First-principles data

tetragonal GaGeMn(112) slab (P4/nmm, #129); r²SCAN; E_surf 1.06 J m⁻²
orthorhombic P2SSeSi2Ta(201) slab (Pnma, #62); r²SCAN (remark: may be polar); E_surf 1.08 J m⁻²
rhombohedral Ga2GeSe2Si(01-15) slab (R3m, #160); r2SCAN+rVV10 (remark: may be polar); E_surf 1.02 J m⁻²
Ag5CuV2O8 (P1), (11-2) surface; r²SCAN; E_surf 0.49 J m⁻²